DFT results

rhombohedral NaLiSn2I6 in R3
functional: HSE06 hybrid DFT
K_0: 8 GPa

Ba2Ag8ZnHg in P-6m2
functional: DFT (PBEsol)
K_0: 69 GPa

monoclinic GeN3Cl in P21/m
functional: DFT (PBEsol)
K_0: 8 GPa

tetragonal BaCa3Se4 in P4/mmm
functional: AM05
K_0: 46 GPa

monoclinic Cd2Hg2ZnS5 in Cm
functional: PET-MAD-S 1.6 (machine-learned potential)
K_0: 60 GPa

cubic TlInPd2F6 in Fm-3m
functional: SevenNet-0 (machine-learned potential)
K_0: 63 GPa

monoclinic Au2Ag2In in C2/m
functional: SevenNet-l3i5 (machine-learned potential)
K_0: 97 GPa

cubic CsRbKSb in F-43m
functional: r2SCAN meta-GGA
K_0: 14 GPa

tetragonal CaZr2Ru2 in I4/mmm
functional: HSE06 hybrid DFT
K_0: 109 GPa

monoclinic AgCdInS3 in Cm
functional: DFT (PBEsol)
K_0: 62 GPa

monoclinic InGa3Sb4 in Cm
functional: PET-OMat-S (machine-learned potential)
K_0: 41 GPa

K3ZnF6 in P-1
functional: HSE03
K_0: 35 GPa

rhombohedral Rb2Na2HgAs2 in R-3m
functional: PBEsol+SOC
K_0: 16 GPa

tetragonal Ta8Au in I4/mmm
functional: EAM (force field)
K_0: 177 GPa

TiV4Mo3 in P4/mmm
functional: PET-OMat-S (machine-learned potential)
K_0: 188 GPa

HfV2N in P4/nmm
functional: DFT (PBEsol)
K_0: 228 GPa

cubic Au3VTe4 in P-43m
functional: DFT-LDA
K_0: 31 GPa

rhombohedral CsNaH2 in R3m
functional: PBEsol+D4
K_0: 15 GPa

tetragonal SrCuGe3 in I4mm
functional: SevenNet-0 (machine-learned potential)
K_0: 61 GPa

monoclinic CuBSSe in Cc
functional: HSE06 hybrid DFT
K_0: 105 GPa

monoclinic K2AlInO4 in P2/m
functional: DFT (PBEsol)
K_0: 111 GPa

monoclinic Ca2O2BrCl in C2/m
functional: HSE06+D3(BJ)
K_0: 32 GPa

tetragonal Sr4ZnAl in P4/mmm
functional: PET-OMat-S (machine-learned potential)
K_0: 18 GPa

monoclinic BaAs2Bi in C2/m
functional: DFT (PBEsol)
K_0: 32 GPa